First-principles data

According to r2SCAN+rVV10, a surface Ir atom (bonded to 9 Ir, and to Al of the adsorbate; 1.2 Å below the adsorbate-free surface's top heavy atom) beside reacted AlHMe2 (split into CH3Al (on Ir and O), H (on Ir) and CH3 (on O)) on Ir(111) with one fcc-bound O atom per four top-layer Ir atoms (2×2 periodicity) (coverage 0.98 × 10¹⁴ cm⁻²) (remark: other products may be lower) has a smallest bond length d(Ir–Ir) of 2.63 angstrom, a d_max(Ir–Ir) of 2.78 angstrom and a bond length between surface Ir and adsorbate Al of 2.50 angstrom.
According to r²SCAN, a Zn atom (bonded to 4 O; to 5 O without the defect; 3.65 Å from the defect) at an O vacancy (charge +2; the missing O was bonded to 1 Ga and 2 Zn; nearest metals Ga at 2.0 Å, Zn at 2.1 Å, Zn at 2.7 Å, Ga at 3.1 Å and Ga at 3.1 Å) in a-InGaZnO4 cooled at a rate of 3 × 10¹² K/s (remark: such values missed their lab check; a learned potential made the glass; the structure isn't a minimum in HSE06; includes a lasting rearrangement of the glass) has a C_Q (e²qQ/h) of ⁶⁷Zn of -10.6 MHz and an electric-field-gradient (EFG) asymmetry η of 0.79.
According to HSE06 on r2SCAN geometries, an O atom (bonded to 3 In and 1 Zn; 3.89 Å from the defect) at interstitial H (charge -1; as H on metal; nearest metals In at 1.8 Å, In at 2.0 Å, In at 2.9 Å, In at 3.0 Å and Ga at 3.0 Å) in amorphous mixed oxide of indium, gallium and zinc in the atomic proportions 4:1:1 (remark: such values missed their lab check; a learned potential made the glass; usually not the lowest form at this charge) has a C_Q (e²qQ/h) of ¹⁷O of 2.04 MHz.
At the ωB97M-V without VV10//ωB97X-D3(BJ) level, gaseous Pt(PF3)4 (name: tetrakis(trifluorophosphine)platinum) (remark: not checked against measurements) shows a static electronic polarizability (αxx + αyy + αzz)/3 of 19.6 Å3.